Calculated properties

low-cristobalite SiO2(101) (single-silanol coverage: 4.9 nm⁻²), band of the Mo-O stretch of OH bonded to Mo (mixed with the motion of the slab's own bonds; one mode per cell) at the reacting site after the step O-MoCl4* + H2O → O-MoCl3(OH)* + HCl (earlier: MoCl5 binds at O-H and loses Cl as HCl), 1.6 nm² surface cell; DFT-PBEsol (remark: such values missed their lab check in r2SCAN+rVV10; the product may have lower forms; less sure, as it couples to atoms that were held); ω_harm 729 cm⁻¹
clean Si(001)-2×1, band of the antisymmetric C-H stretch of CH3 bonded to Si (2 modes per cell) at the reacting site after the step SiH3CH3(g) → SiH2CH3* + H* (at neighbouring atoms of two dimers in one row (bare Si and bare Ge)), 2.4 nm² cell; rev-vdW-DF2 (remark: the product may have lower forms); harmonic band position averaged over modes with intensities as weights 3008 cm⁻¹
β-Si3N4(0001) with 6.0 NH2/nm² and 6.0 NH/nm², band of the C-H stretch of CH3 bonded to O (mixed with the antisymmetric C-H stretch of CH3 bonded to O; one mode per cell) at the reacting site after the step N-H* + Hf(OMe)4 → N-Hf(OMe)3* + MeOH, 1.5 nm² surface cell; r²SCAN+rVV10 (remark: such values missed their lab check in r2SCAN+rVV10; the product may have lower forms); ω_harm 2979 cm⁻¹; 0→1 transition wavenumber (Morse oscillator estimate) 2843 cm⁻¹; harmonic wavenumber ν̃ of the deuterated analogue (D instead of H) 2206 cm⁻¹
orthorhombic hafnium(IV) oxide (HfO2) in #29, (Sc(Hf)–C(O)) defect complex, charge -1, at a 3-fold site of O, C1 symmetry, local vibrational mode: the only one; HSE06 at r²SCAN's lattice (remark: its lab check passed, but had no case like this; the structure may be metastable in r2SCAN; may lie within the host's longitudinal optical band); harmonic vibrational wavenumber 852 cm⁻¹